Calculated properties

Within LAK on r2SCAN geometries, an In atom (with a share of the trapped electrons; neighbours O at 2.15, 2.17, 2.21 and 2.27 Å; nearest metal In at 3.02 Å; 1.74 Å from the defect) at an O vacancy holding one H (charge -1; as H on metal; the missing O was bonded to 4 In; nearest metals In at 1.7 Å, In at 2.3 Å, In at 2.4 Å, In at 2.7 Å and In at 3.2 Å) in In-Ga-O in the amorphous phase (In:Ga at. ratio 3:1) (remark: such values missed their lab check, which had only other elements; a learned potential made the glass; it may ionize in a larger cell; metals trap two of the electrons, and in HSE06 such forms are almost never as stable as charge +1) is found to have a quadrupole coupling C_Q of ¹¹⁵In of -228 MHz and a field-gradient asymmetry η of 0.68.
Within LAK on r2SCAN geometries, an In atom (bonded to 6 O; 2.85 Å from the defect) at interstitial H (charge +1; as a hydroxyl; nearest metals In at 2.5 Å, In at 2.6 Å, In at 2.7 Å, In at 2.8 Å and In at 2.9 Å) in amorphous form of In2O3 (remark: such values missed their lab check, which had only other elements; a learned potential made the glass) is found to have a quadrupole coupling C_Q of ¹¹⁵In of -223 MHz.
An In atom (bonded to 5 O; 3.22 Å from the defect) at interstitial H (charge -1; as H on metal; nearest metals In at 1.9 Å, In at 2.0 Å, Zn at 2.7 Å, In at 3.2 Å and In at 3.4 Å) in amorphous In-Zn oxide (In:Zn = 5:1) was studied in HSE06 on r2SCAN geometries (remark: such values missed their lab check, which had only other elements; a learned potential made the glass; usually not the lowest form at this charge), where its quadrupole coupling C_Q of ¹¹⁵In equals -318 MHz.
Within HSE06 on r2SCAN geometries, an In atom (bonded to 4 O; to 5 O without the defect; 2.94 Å from the defect) at interstitial H (charge -1; as H on metal; nearest metals In at 1.8 Å, In at 2.7 Å, Zn at 2.9 Å, In at 2.9 Å and Zn at 3.5 Å) in amorphous In-Zn oxide (In:Zn = 1:1) (remark: such values missed their lab check, which had only other elements; a learned potential made the glass; the structure isn't a minimum in HSE06; usually not the lowest form at this charge) is found to have a quadrupole coupling C_Q of ¹¹⁵In of -205 MHz.
Within HSE06 on r2SCAN geometries, an In atom (bonded to 5 O at 2.02 to 2.55 Å) in amorphous 5:1:6 indium-gallium-zinc oxide (no defects, quench #6) (remark: such values missed their lab check, which had only other elements; a learned potential made the glass) is found to have a quadrupole coupling C_Q of ¹¹⁵In of -438 MHz.
An In atom (bonded to 5 O; to 6 O without the defect; 2.65 Å from the defect) at an O vacancy (charge +2; the missing O was bonded to 4 In; nearest metals In at 2.2 Å, In at 2.5 Å, In at 2.6 Å, In at 2.7 Å and In at 3.1 Å) in amorphous In-Ga-Zn oxide (In:Ga:Zn = 3:1:1) was studied in r2SCAN meta-GGA (remark: such values missed their lab check, which had only other elements; a learned potential made the glass; the sign means little, as η is near 1), where its quadrupole coupling C_Q of ¹¹⁵In equals 203 MHz and its field-gradient asymmetry η equals 0.90.
An In atom (bonded to 5 O; to 6 O without the defect; 3.77 Å from the defect) at an O vacancy with one H 3.3 Å away (charge -1; as H on metal; the missing O was bonded to 1 In and 2 Ga; the metals nearest to the vacant site are In at 1.5 Å, Ga at 1.7 Å, Ga at 2.7 Å, Ga at 3.5 Å and In at 3.7 Å) in amorphous In-Ga oxide (In:Ga = 1:1) was studied in HSE06 on r2SCAN geometries (remark: such values missed their lab check, which had only other elements; a learned potential made the glass; metals trap two of the electrons, and in HSE06 such forms are almost never as stable as charge +1; the sign means little, as η is near 1), where its quadrupole coupling C_Q of ¹¹⁵In equals -243 MHz.
Within r2SCAN meta-GGA, an In atom (bonded to 5 O; 3.68 Å from the defect) at an O vacancy (charge +2; the missing O was bonded to 4 In; nearest metals In at 2.2 Å, In at 2.3 Å, In at 2.3 Å, In at 2.5 Å and In at 3.6 Å) in In-Ga-O in the amorphous phase (In:Ga at. ratio 2:1) (remark: such values missed their lab check, which had only other elements; a learned potential made the glass; the sign means little, as η is near 1) is found to have a quadrupole coupling C_Q of ¹¹⁵In of -237 MHz and a field-gradient asymmetry η of 0.94.
Within HSE06 on r2SCAN geometries, an In atom (bonded to 5 O at 2.00 to 2.39 Å) in amorphous 1:4:1 indium-gallium-zinc oxide (no defects, quench #3) (remark: such values missed their lab check, which had only other elements; a learned potential made the glass) is found to have a quadrupole coupling C_Q of ¹¹⁵In of -301 MHz.
An In atom (bonded to 5 O; 2.33 Å from the defect) at an O vacancy (charge +2; the missing O was bonded to 2 In and 1 Zn; nearest metals Zn at 2.3 Å, In at 2.3 Å, In at 2.8 Å, In at 3.1 Å and In at 3.2 Å) in amorphous 2:1:3 indium-gallium-zinc oxide was studied in r2SCAN meta-GGA (remark: such values missed their lab check, which had only other elements; a learned potential made the glass; the sign means little, as η is near 1), where its quadrupole coupling C_Q of ¹¹⁵In equals -196 MHz and its field-gradient asymmetry η equals 0.95.
An In atom (bonded to 6 O; 3.62 Å from the defect) at interstitial H (charge -1; as H on metal; nearest metals In at 1.8 Å, In at 2.1 Å, In at 2.8 Å, Ga at 3.1 Å and In at 3.2 Å) in amorphous 2:1:1 indium-gallium-zinc oxide was studied in r2SCAN meta-GGA (remark: such values missed their lab check, which had only other elements; a learned potential made the glass; usually not the lowest form at this charge), where its quadrupole coupling C_Q of ¹¹⁵In equals 161 MHz and its field-gradient asymmetry η equals 0.66.
An In atom (bonded to 5 O at 2.11 to 2.18 Å) in In-Ga-O in the amorphous phase (In:Ga at. ratio 1:2) (no defects, quench #8) was studied in r2SCAN meta-GGA (remark: such values missed their lab check, which had only other elements; a learned potential made the glass), where its quadrupole coupling C_Q of ¹¹⁵In equals 261 MHz and its field-gradient asymmetry η equals 0.54.
An In atom (neighbours O at 2.09, 2.12, 2.22 and 2.31 Å; H at 1.75 Å; nearest metal In at 3.13 Å; 1.75 Å from the defect) at an O vacancy holding two H (charge +2; as one H on metal and a hydroxyl; the missing O was bonded to 3 In and 1 Zn; nearest metals Zn at 1.7 Å, In at 2.0 Å, In at 2.6 Å, In at 3.0 Å and In at 3.6 Å) in In-Zn-O in the amorphous phase (In:Zn at. ratio 1:3) was studied in HSE06 on r2SCAN geometries (remark: such values missed their lab check, which had only other elements; a learned potential made the glass), where its quadrupole coupling C_Q of ¹¹⁵In equals -270 MHz and its field-gradient asymmetry η equals 0.79.
Within r2SCAN meta-GGA, an In atom (bonded to 6 O; to 5 O without the defect; 2.68 Å from the defect) at interstitial H (charge +1; as a hydroxyl; nearest metals Ga at 2.5 Å, Ga at 2.5 Å, Zn at 2.6 Å, In at 2.7 Å and In at 2.7 Å) in amorphous 2:1:2 indium-gallium-zinc oxide (remark: such values missed their lab check, which had only other elements; a learned potential made the glass; includes a lasting rearrangement of the glass) is found to have a quadrupole coupling C_Q of ¹¹⁵In of 177 MHz and a field-gradient asymmetry η of 0.61.
Within r2SCAN meta-GGA, an In atom (with a share of the trapped electrons; neighbours O at 2.11, 2.21, 2.29 and 2.35 Å; nearest metal Zn at 2.64 Å; 1.54 Å from the defect) at an O vacancy (charge 0; the missing O was bonded to 2 In and 2 Zn; nearest metals In at 1.5 Å, Zn at 1.9 Å, Zn at 2.4 Å, In at 2.5 Å and Zn at 2.9 Å) in In-Zn-O in the amorphous phase (In:Zn at. ratio 1:2) (remark: such values missed their lab check, which had only other elements; a learned potential made the glass; includes a lasting rearrangement of the glass) is found to have a quadrupole coupling C_Q of ¹¹⁵In of -250 MHz and a field-gradient asymmetry η of 0.34.
Within HSE06 on r2SCAN geometries, an In atom (bonded to 5 O at 2.08 to 2.29 Å) in amorphous 1:1:2 indium-gallium-zinc oxide (no defects, quench #8) (remark: such values missed their lab check, which had only other elements; a learned potential made the glass) is found to have a quadrupole coupling C_Q of ¹¹⁵In of 255 MHz.